Computed values

According to PBE, the potassium platinum hydride K2PtH6 in Fm-3m has a lowest zone-centre optic mode frequency (negative when imaginary) of 102.5 1/cm and a mean high-frequency relative permittivity of 2.742.
At the r²SCAN level, GaSrGeH in P3m1 shows a lowest zone-centre optic mode frequency (negative when imaginary) of 115.5 1/cm.
According to SevenNet-l3i5 (machine-learned potential), InAl2Sb2As in P3m1 has a lowest zone-centre optic mode frequency (negative when imaginary) of 39.79 1/cm.
According to PBEsol, Al2MgO4 spinel has a lowest zone-centre optic mode frequency (negative when imaginary) of 254.4 1/cm.
According to SevenNet-l3i5 (machine-learned potential), the magnesium zirconium tin oxide Mg2ZrSnO6 in P4/mmm has a lowest zone-centre optic mode frequency (negative when imaginary) of -293.7 1/cm.
At the CHGNet 0.3.0 (machine-learned potential) level, the niobium arsenide NbAs in I41md ((001)-plane biaxial strain: -2.4%) shows a lowest zone-centre optic mode frequency (negative when imaginary) of 84.61 1/cm.
According to SevenNet-l3i5 (machine-learned potential), the hafnium niobium carbide Hf7NbC4 in R3m has a lowest zone-centre optic mode frequency (negative when imaginary) of 103.8 1/cm.
At the PET-MAD-S 1.6 (machine-learned potential) level, In3PAsSb in P3m1 shows a lowest zone-centre optic mode frequency (negative when imaginary) of 37.28 1/cm.
According to r²SCAN, α-Hf has a lowest zone-centre optic mode frequency (negative when imaginary) of 88.68 1/cm.
At the PET-OMat-S (machine-learned potential) level, hcp Y in P63/mmc (+2.4% biaxial strain parallel to (0001), zero out-of-plane strain) shows a lowest zone-centre optic mode frequency (negative when imaginary) of 83.20 1/cm.
According to PET-OMAD-S (machine-learned potential), AlGa2BAs4 in P3m1 has a lowest zone-centre optic mode frequency (negative when imaginary) of 48.58 1/cm.
At the CHGNet 0.3.0 (machine-learned potential) level, the silver indium niobium oxide Ag2InNbO5 in P4mm shows a lowest zone-centre optic mode frequency (negative when imaginary) of -135.7 1/cm.